First-principles data

Compound, Space group, Theory, Remark, ΔH_mix relative to Cd₂HgZnSe₃S (Pmm2) and Cd₂HgZnTe₃S (Pmm2) [meV per atom]
ordered Cd₀.₅Hg₀.₂₅Zn₀.₂₅Te₀.₂₅Se₀.₅S₀.₂₅, #6, DFT (LDA), doubtful: it includes the strain energy of another functional's geometry, 9.868